First-principles data

We ran r²SCAN+rVV10 on AgCuAl2 [Pmm2] and found that its density of states within about 0.2 eV of the Fermi energy is 0.182 states/eV per atom and its Fermi velocity averaged over the Fermi surface is 8.282 10⁵ m/s. We ran HSE on SnCd3SeTe3 [R3m] and found that its cell volume per atom is 34.4 Å3/atom. We ran r²SCAN on NiCuTe [F-43m] (at a pressure of 15 GPa) and found that its density of states within about 0.2 eV of the Fermi energy is 0.427 states/eV per atom and its Fermi velocity averaged over the Fermi surface is 7.124 10⁵ m/s. We ran GGA-PBEsol on ordered BaCaSi0.5Ge0.5Te4 [Pm] and found that its cell volume per atom is 33.6 Å3/atom. Experiment gives Hf2InC (P63/mmc) a resistivity of 19 μΩ cm (300 K). When Hf2InC MAX phase is calculated with r²SCAN, the room-temperature resistivity is 12.4 μΩ cm. When FeRu3Ga12 [Amm2] is calculated with r²SCAN+rVV10, the formation enthalpy is -0.31 eV/atom. When Si7C [P-4m2] is calculated with M06-SX (remark: doubtful), the computed electronic band gap is 0.21 eV. We ran vdW-DF3-opt1 on Ba2Al2Se5 [P-3m1] (remark: without LO-TO splitting) and found that its highest phonon wavenumber at q = 0 (without LO–TO splitting) is 427 1/cm. We ran PET-MAD-S 1.6 (machine-learned potential) on SrMgSi3 [I-4m2] and found that its formation enthalpy is -0.15 eV/atom. We ran GGA-PBEsol on CsRb2TeF [P4/mmm] and found that its θ_D from elastic constants is 166.3 K. When ZrCuGe [P-62m] is calculated with GGA-PBEsol, the C33 is 226.2 GPa, the C44 is 113.2 GPa, the polycrystalline Poisson's ratio ν (Hill average) is 0.274, the polycrystalline longitudinal sound velocity is 5.586 km/s, the v_t (polycrystal) is 3.119 km/s and the θ_D from elastic constants is 411.6 K. In the lab, MgTa2O6 (P42/mnm) shows a static permittivity of 30.3 (ceramic, at microwave frequency). We ran GGA-PBEsol on MgTa2O6 [Imm2] and found that its ε(0) is 82.8. We ran MACE-MPA-0 (machine-learned potential) on Hf3ZrN4 [Pmmm] and found that its min. optical phonon freq. at Γ (imag. as negative) is 88.27 1/cm. When Lu2AgP2O [C2/m] is calculated with GGA-PBEsol, the bulk elastic modulus is 103 GPa. When HfSeS4 [P-1] is calculated with SevenNet-l3i5+D3(BJ) (machine-learned potential) (remark: doubtful: it relaxed to a cell whose proportions differ from the given one's by over 8%), the highest zone-center phonon frequency of the computed cell is 345.3 1/cm. We ran r²SCAN on Cu4BP [P4/mmm] and found that its density of states within about 0.2 eV of the Fermi energy is 0.392 states/eV per atom, its unscreened plasma energy averaged over polarisation directions is 7.690 eV, its Drude ħω_p (ab-plane component) is 7.846 eV, its intraband plasma frequency ω_p (E ∥ c) is 7.367 eV, its direction-averaged resistivity scaling figure of merit (ρ_0λ) is 7.001 10⁻¹⁶ Ω m² and its resistivity–mean free path product in the basal plane is 6.611 10⁻¹⁶ Ω m². We ran r²SCAN+D3(BJ) on ZrPt2S2Se4 [P3m1] (+4.5% shear strain between [11-20] and [1-100]) (remark: without LO-TO splitting) and found that its highest phonon wavenumber at q = 0 (without LO–TO splitting) is 326 1/cm. When TaIrSi [F-43m] is calculated with GGA-PBEsol, the bulk elastic modulus is 228 GPa. We ran r²SCAN on VAl [R-3m] and found that its crystal density is 4.498 g/cm3, its mean NN distance is 2.726 Å, its unit-cell edge length a is 2.733 Å, its c lattice constant is 13.34 Å and its minimum pair distance r_min around V sites is 2.726 Å. When RbLaO2 [P63/mmc] is calculated with HSE, the computed electronic band gap is 4.96 eV. When GaAl5PAs5 [P3m1] (ε_biax = -1.2% in the (0001) plane) is calculated with optB86b-vdW, the computed direct band gap is 1.415 eV. We ran MS0 on NaAu2Cl3 [I4/mmm] (remark: doubtful: it relaxed to a cell whose proportions differ from the given one's by over 8%) and found that its cell volume per atom is 27.6 Å3/atom. We ran MS0 on Ta2Ru [P-3m1] and found that its cell volume per atom is 16.0 Å3/atom. We ran SevenNet-0 (machine-learned potential) on Rb2GeSeTe [P21/m] (remark: doubtful: it relaxed to a cell whose proportions differ from the given one's by over 8%) and found that its cell volume per atom is 41.4 Å3/atom. When MgSnN2 [I41/amd] is calculated with SG4, the cell volume per atom is 11.1 Å3/atom. When Mg2Hg4Se3S3 [P1] is calculated with HSE, the crystal density is 6.184 g/cm3, the mean NN distance is 2.524 Å, the unit-cell edge length a is 6.892 Å, the unit cell dimension b is 7.290 Å, the c lattice constant is 7.296 Å and the avg. distance from S to its 4 NNs is 2.524 Å. We ran DD-RSH-CAM on ScIn2N3 [Imm2] and found that its computed direct band gap is 2.252 eV. We ran DFT-LDA on TiTa2W [C2] and found that its density of states within about 0.4 eV of the Fermi energy is 1.116 states/eV per atom. When CuGa3As2Se2 [P-4m2] is calculated with rev-vdW-DF2 (remark: without LO-TO splitting), the highest phonon wavenumber at q = 0 (without LO–TO splitting) is 265 1/cm. When TiF [R-3m] (ε_biax = +2% in the (0001) plane) is calculated with HSE06+D3(BJ) (remark: doubtful: the average over energy may be far from the value at the Fermi level itself, and can even change the other way), the density of states within about 0.2 eV of the Fermi energy is 0.149 states/eV per atom. We ran SevenNet-l3i5 (machine-learned potential) on Ca3MgO [Pm-3m] and found that its polycrystalline longitudinal sound velocity is 5.254 km/s, its v_t (polycrystal) is 3.104 km/s and its θ_D from elastic constants is 348.1 K. We ran GGA-PBEsol on Li4IrCu [I422] and found that its formation enthalpy is 0.03 eV/atom.